Simulation summary

DD-PBE0 on HSE06 geometries gives a substitutional gallium dopant in C (space group Fd-3m, No. 227) (charge +1, spin 1, about C3v symmetry, nucleus: C with 4 C at 1.49 to 1.56 Å, 1.49 Å from the atom with the most spin, mean of 3 alike) (remark: probably depends on the cell's size) an A_iso(¹³C) of -4.49 MHz, a dipolar ¹³C hyperfine coupling constant T (A∥ = a_iso + 2T) of 1.15 MHz and a N↑ − N↓ in the atom's Voronoi cell of 0.010 electrons.

r2SCAN on HSE06 geometries gives a defect pair of a carbon-on-silicon antisite defect and gallium replacing silicon in 4H-SiC (space group P63mc, No. 186) (4H polytype, charge 0, spin 1/2, on the hexagonal site of Si and the quasi-cubic site of Si, about Cs symmetry, nucleus: C with 4 Si at 1.88 to 1.89 Å, 2.97 Å from the atom with the most spin, mean of 2 alike) (remark: in a test radical the isotropic part was over 25% off the all-electron value) an A_iso(¹³C) of 11.5 MHz and a dipolar ¹³C hyperfine coupling constant T (A∥ = a_iso + 2T) of 6.50 MHz.

HSE06 predicts that a defect pair of carbon replacing boron and a boron vacancy defect in hexagonal BN (at the measured lattice, charge 0, spin 1, about Cs symmetry, nucleus: C with 3 N at 1.30 to 1.40 Å, part of the defect, 3.97 Å from the atom with the most spin) (remark: not fully relaxed) has an A_iso(¹³C) of -0.86 MHz, a dipolar ¹³C hyperfine coupling constant T (A∥ = a_iso + 2T) of 1.29 MHz, a N↑ − N↓ in the atom's Voronoi cell of -0.006 electrons, a N_s↑ − N_s↓ in the atom's PAW sphere of -0.001 electrons and a p-orbital spin population in the atom's PAW sphere of -0.008 electrons.

DD-PBE0 on HSE06 geometries predicts that a defect pair of carbon replacing nitrogen and hafnium replacing aluminum in wurtzite AlN (charge +1, spin 1/2, about C3v symmetry, nucleus: C with 3 Al at 1.97 Å and 1 Hf at 2.09 Å, part of the defect and with the most spin) has an A_iso(¹³C) of 55.0 MHz, a dipolar ¹³C hyperfine coupling constant T (A∥ = a_iso + 2T) of 58.9 MHz and a N↑ − N↓ in the atom's Voronoi cell of 0.650 electrons.